DFT results

At the DFT-r2SCAN level, Ir₂Zr₂Mg [#71] shows a per-atom electron population of the occupied Zr(4d) states of 3.1, a Zr 4d-band center vs. EF (occupied states) of -2.58 eV, a per-atom electron population of the occupied Ir(5d) states of 8.1 and an Ir 5d-band center vs. EF (occupied states) of -3.07 eV. At the r2SCAN+rVV10 level, SnCsS₃ [#2] shows a per-atom electron population of the occupied Cs(5p) states of 6.0, a centre of gravity of the occupied Cs 5p states with respect to the top of the valence band of -7.54 eV, a per-atom electron population of the occupied Sn(5s) states of 1.2, a centre of gravity of the occupied Sn 5s states with respect to the top of the valence band of -7.83 eV, a per-atom electron population of the occupied Sn(5p) states of 2.0 and a per-atom electron population of the occupied S(3p) states of 4.7. At the DFT-r2SCAN level, TaCa₂N₃ [#36] shows a per-atom electron population of the occupied Ta(5d) states of 2.8, a centre of gravity of the occupied Ta 5d states with respect to the top of the valence band of -3.21 eV, a per-atom electron population of the occupied N(2p) states of 4.4 and a centre of gravity of the occupied N 2p states with respect to the top of the valence band of -2.15 eV. According to DFT-r2SCAN, Sn₆Mn₆Hf [#191] has a per-atom electron population of the occupied Sn(5p) states of 3.0 and a Sn 5p-band center vs. EF (occupied states) of -3.40 eV. At the r2SCAN+rVV10 level, ScCuTe₂ [#156] shows a per-atom electron population of the occupied Cu(3d) states of 9.8, a centre of gravity of the occupied Cu 3d states with respect to the top of the valence band of -2.90 eV, a per-atom electron population of the occupied Sc(3d) states of 1.7, a centre of gravity of the occupied Sc 3d states with respect to the top of the valence band of -2.80 eV, a per-atom electron population of the occupied Te(5s) states of 1.8 and a centre of gravity of the occupied Te 5s states with respect to the top of the valence band of -11.76 eV. At the r2SCAN+rVV10 level, C₂₈H₁₈Cl₆Cu₂N₂O₁₆ [#2] shows a per-atom electron population of the occupied C(2p) states of 2.4, a centre of gravity of the occupied C 2p states with respect to the top of the valence band of -5.92 eV, a per-atom electron population of the occupied O(2p) states of 4.7, a centre of gravity of the occupied O 2p states with respect to the top of the valence band of -4.56 eV, a per-atom electron population of the occupied Cl(3p) states of 5.0 and a centre of gravity of the occupied Cl 3p states with respect to the top of the valence band of -3.56 eV. At the DFT-r2SCAN level, IrAgAsO₆ [#163] shows a per-atom electron population of the occupied Ag(4d) states of 9.6, an Ag 4d-band center vs. EF (occupied states) of -2.19 eV, a per-atom electron population of the occupied Ir(5d) states of 6.2, an Ir 5d-band center vs. EF (occupied states) of -4.65 eV, a per-atom electron population of the occupied As(4s) states of 0.7 and an As 4s-band center vs. EF (occupied states) of -10.04 eV. At the DFT-r2SCAN level, Mn₄HfP₂ [#136] shows a per-atom electron population of the occupied Hf(5d) states of 3.3, a Hf 5d-band center vs. EF (occupied states) of -3.19 eV, a per-atom electron population of the occupied Mn(3d) states of 5.9, a Mn 3d-band center vs. EF (occupied states) of -2.55 eV, a per-atom electron population of the occupied P(3p) states of 3.8 and a P 3p-band center vs. EF (occupied states) of -5.40 eV.